DFT results

- WAl in P4/nmm, (101) surface plane, t_film = 11.3 Å: rev-vdW-DF2 (remark: doubtful: it includes the strain energy of another functional's geometry) surface energy 3.0 J/m2
- Ba2SrMg in P4mm, (110) surface, 12.0 Å film: LDA (remark: doubtful: it includes the strain energy of another functional's geometry) surface energy 0.6 J/m2
- BaZnO₂ in Pna2₁, (100) surface plane, t_film = 15.8 Å: r²SCAN+D3(BJ) surface energy 0.6 J/m2
- Ag₂ZnZrSe₄ in Fmm2: r2SCAN median energy of the optical transitions 4.281 eV
- LaFe₂AlO₆ in Imm2, (100) surface plane, t_film = 5.6 Å: HSE03 (remark: doubtful: it includes the strain energy of another functional's geometry) surface energy 0.9 J/m2
- CV₂ in P-3m1, vanadium-site antimony (Sb_V), 1 in every 18 substituted: r2SCAN substitution energy 3.6 eV
- Sr₂Au₆AgZn in C2/m, neutral native zinc interstitial (Znᵢ), 30 atoms/cell: r2SCAN density of states within about 0.4 eV of the Fermi level 0.326 states/eV per atom
- RbAu2AsS4 in I222: HSE06 volume 29 Å³/atom